Calculated properties

Calculations on Pt<sub>3</sub>NbSe<sub>2</sub>Te<sub>6</sub> (space group P3m1) with PBEsol+DMFT yield a largest long-lived d-shell local moment in the paramagnetic state of 0.301 μB, a largest instantaneous d-shell moment m<sub>inst</sub> of 1.769 μB and a quasiparticle mass enhancement 1/Z of 1.070.

With DFT-HSE06, we obtain for Sr<sub>4</sub>Ta<sub>2</sub>O<sub>9</sub> (space group P6<sub>3</sub>/m) a mass per unit volume of 6.036 g/cc, a mean nearest-neighbour distance of 2.094 Å, a lattice parameter along the a axis of 5.882 Å, a cell parameter along the c axis of 15.72 Å and an average Sr-site bond length (first coordination sphere) of 2.521 Å.

Calculations on LaPdZnGe<sub>2</sub> (space group I-4m2) ((110) biaxial strain, ε = -2%) with DFT-r2SCAN yield a V/N of 19.0 Å³ per atom.

With DFT-HSE06, we obtain for Hf<sub>3</sub>TiPd<sub>2</sub> (space group P4mm) ((001) biaxial strain, ε = -0.8%) a theoretical band gap of 0.00 eV.

Calculations on In<sub>3</sub>GaP<sub>3</sub>As (space group Pm) with DFT-HSE06 yield a lowest Γ-point phonon frequency excluding acoustic modes (imaginary reported as negative) of 59.51 cm^-1.

With DFT-HSE06, we obtain for TaVGe (space group I4/mmm) (remark: doubtful: it includes the strain energy of another functional's geometry) a structural energy difference relative to the P4/nmm form of 13.00 meV per atom.

With optPBE-vdW, we obtain for Zn<sub>2</sub>GaPN<sub>4</sub> (space group I-4) a V/N of 11.0 Å³ per atom.

With DFT-HSE06, we obtain for MnGaGe (space group P4/nmm) a V/N of 17.4 Å³ per atom.

With DFT-r2SCAN, we obtain for NaCdGaTe<sub>3</sub> (space group Cm) a lowest Γ-point phonon frequency excluding acoustic modes (imaginary reported as negative) of 22.46 cm^-1.

Calculations on FePt<sub>2</sub>Cd (space group P4/mmm) with HISS yield a net magnetic moment μ of 0.97 μ_B/atom.

With GFN1-xTB (tight binding), we obtain for SnGe<sub>7</sub>C<sub>2</sub> (space group I-4m2) ((100) biaxial strain, ε = -1%) an electronic DOS in a window of about ±0.2 eV centered on the Fermi energy of 0.186 states/eV per atom, an E(ε) − E(0) of -0.135 meV per atom and a direction-averaged in-plane stress σ<sub>ip</sub> (positive for tension) of -0.408 GPa.

With DFT-HSE06, we obtain for ZrNbZn<sub>6</sub> (space group P4/mmm) a ΔH<sub>f</sub> of -0.21 eV/atom.

Calculations on CeNiO<sub>3</sub> (space group R-3c) with MS0 yield a largest on-site spin moment of 0.574 μB.

Calculations on tetragonal AgInSe<sub>2</sub> ((110) biaxial strain, ε = +1%) with DFT-r2SCAN yield a lowest Γ-point phonon frequency excluding acoustic modes (imaginary reported as negative) of 25.85 cm^-1.

With DFT-r2SCAN, we obtain for CaY<sub>3</sub>Pt<sub>4</sub>Cd<sub>2</sub> (space group C2) an electronic DOS in a window of about ±0.4 eV centered on the Fermi energy of 0.525 states/eV per atom, a highest Gamma-point phonon wavenumber of the calculated cell of 222.3 cm^-1 and a mixing energy relative to Ca<sub>2</sub>Pt<sub>2</sub>Cd and Y<sub>2</sub>Pt<sub>2</sub>Cd in the Immm structure of -1.039 meV per atom.

With DFT (LDA), we obtain for In<sub>5</sub>Ga<sub>2</sub>As<sub>7</sub> (space group R3m) (remark: doubtful: it includes the strain energy of another functional's geometry) a ΔH<sub>f</sub> of -0.23 eV/atom.